## VCo₃ (#194), (0001) surface, film 6.0 angstroms in thickness
PBEsol results
remark: doubtful
electronic density of states near the Fermi level (within about 0.2 eV): 1.061 states/eV per atom
spin polarisation of the electronic states near the Fermi level: -70.09 %
maximum spin magnetic moment on a single atom: 1.185 Bohr magnetons